DFT results

crystal, case, theory, remark, result
hydroxyl-covered (0001) face of alpha-Al2O3 bearing 15.3 bridged OH groups per square nanometre, "surface O atom (bonded to H and 2 Al, and to Al of the adsorbate; donating 2 H bonds to O; 0.1 Å above the adsorbate-free surface's top heavy atom) beside the adsorbed product of the step O-H* + AlMe2(OiPr) → O-AlMe(OiPr)* + CH4, surface coverage 0.73 nm⁻²", HSE06 ΔSCF on r²SCAN+rVV10 geometries, "its lab check passed, but had no case like this; the product may have lower forms", "core-level O 1s binding energy (from the vacuum level of the adsorbate-free surface, calibrated to one measured line) 536.14 eV; core-level O 1s binding-energy shift (relative to the substrate's own line) 1.99 eV"
pristine NiAl(110), "O atom (in CO; bonded to C) of reacted CO2 (split into O (on Al and Ni) and CO (on Ni)), surface coverage 1.08 nm⁻²", RPBE ΔSCF on r²SCAN+rVV10 geometries, "its lab check passed, but had no case like this; other products may be lower", "core-level O 1s binding energy (from the Fermi level, calibrated to one measured line) 532.39 eV"